MnSiO3 clinopyroxene / r²SCAN+U / Λ_50 (r2SCAN+U phonon BTE, 300 K): 17.5 nm / relative weight of four-phonon processes in the scattering of heat-conducting phonons at 300 K (r2SCAN+U Boltzmann transport): 11.1 %
ScWO4 [Cmmm, #65] / r²SCAN+U / Λ_50 (r2SCAN+U phonon BTE, 300 K): 37.3 nm / relative weight of four-phonon processes in the scattering of heat-conducting phonons at 300 K (r2SCAN+U Boltzmann transport): 5.2 %
Ba2SrY2Cu2PtO10 [C2/m] / r²SCAN+U / Λ_50 (r2SCAN+U phonon BTE, 300 K): 22.5 nm / relative weight of four-phonon processes in the scattering of heat-conducting phonons at 300 K (r2SCAN+U Boltzmann transport): 6.8 %
NiTi2O2(PO4)2 [P21/c, #14] / r²SCAN+U / Λ_50 (r2SCAN+U phonon BTE, 300 K): 37.8 nm / relative weight of four-phonon processes in the scattering of heat-conducting phonons at 300 K (r2SCAN+U Boltzmann transport): 8.8 %
schafarzikite-type NiSb2O4 / r²SCAN+U / Λ_50 (r2SCAN+U phonon BTE, 300 K): 21.8 nm / relative weight of four-phonon processes in the scattering of heat-conducting phonons at 300 K (r2SCAN+U Boltzmann transport): 21.1 %
Cu3ZnV4O14 [P1] / r²SCAN+U / Λ_50 (r2SCAN+U phonon BTE, 300 K): 3.8 nm / relative weight of four-phonon processes in the scattering of heat-conducting phonons at 300 K (r2SCAN+U Boltzmann transport): 32.7 %
Ba2CaRhV2F14 [C2/c, #15] / r²SCAN+U / Λ_50 (r2SCAN+U phonon BTE, 300 K): 14.4 nm / relative weight of four-phonon processes in the scattering of heat-conducting phonons at 300 K (r2SCAN+U Boltzmann transport): 11.4 %
SrV2(AsO4)2F2 [P1, #1] / r²SCAN+U / Λ_50 (r2SCAN+U phonon BTE, 300 K): 26.3 nm / relative weight of four-phonon processes in the scattering of heat-conducting phonons at 300 K (r2SCAN+U Boltzmann transport): 8.2 %